With r2SCAN+rVV10, we obtain for Pd3H4 in R-3m a free-carrier plasma frequency along the direction where it is highest of 6.65 eV and a plasma frequency anisotropy (ω$_{p}$,max − ω$_{p}$,min) of 0.02 eV. Calculations on IrTe2 in P-3m1 with r2SCAN+rVV10 yield a free-carrier plasma frequency along the direction where it is highest of 5.47 eV and a plasma frequency averaged over directions in the layer plane of 5.47 eV. With r2SCAN+rVV10, we obtain for PdPt2In2Sn in Cmmm a free-carrier plasma frequency along the direction where it is highest of 7.65 eV and a plasma frequency anisotropy (ω$_{p}$,max − ω$_{p}$,min) of 3.93 eV. Calculations on anti-CdI2-type Ta$_{2}$C with r2SCAN+rVV10 yield a free-carrier plasma frequency along the direction where it is highest of 4.20 eV. Calculations on BaIr$_{2}$ in P6/mmm, #191 with r2SCAN+rVV10 yield a free-carrier plasma frequency along the direction where it is highest of 4.77 eV and a plasma frequency anisotropy (ω$_{p}$,max − ω$_{p}$,min) of 3.73 eV. With r2SCAN+rVV10, we obtain for YZn$_{2}$ in Imma, #74 a free-carrier plasma frequency along the direction where it is highest of 4.74 eV and a plasma frequency anisotropy (ω$_{p}$,max − ω$_{p}$,min) of 1.00 eV. With r2SCAN+rVV10, we obtain for ThRh$_{3}$Ga$_{2}$ in P6/mmm, #191 a free-carrier plasma frequency along the direction where it is highest of 6.97 eV and a plasma frequency anisotropy (ω$_{p}$,max − ω$_{p}$,min) of 3.93 eV. Calculations on Y$_{5}$Ru$_{2}$ in C2/c, #15 with r2SCAN+rVV10 yield a free-carrier plasma frequency along the direction where it is highest of 1.95 eV and a plasma frequency anisotropy (ω$_{p}$,max − ω$_{p}$,min) of 0.39 eV. Calculations on CuAg$_{4}$Al$_{8}$ in I4mm, #107 with r2SCAN+rVV10 yield a free-carrier plasma frequency along the direction where it is highest of 7.65 eV and a plasma frequency anisotropy (ω$_{p}$,max − ω$_{p}$,min) of 3.21 eV. Calculations on Ba2AcAu3Si3 in P63/mmc with r2SCAN+rVV10 yield a free-carrier plasma frequency along the direction where it is highest of 4.70 eV and a plasma frequency anisotropy (ω$_{p}$,max − ω$_{p}$,min) of 4.11 eV. Calculations on θ-CuAl$_{2}$ with r2SCAN+rVV10 yield a free-carrier plasma frequency along the direction where it is highest of 8.96 eV and a plasma frequency anisotropy (ω$_{p}$,max − ω$_{p}$,min) of 0.60 eV. With r2SCAN+rVV10, we obtain for Ti6C3O4 in R-3m a free-carrier plasma frequency along the direction where it is highest of 4.58 eV and a plasma frequency anisotropy (ω$_{p}$,max − ω$_{p}$,min) of 4.12 eV.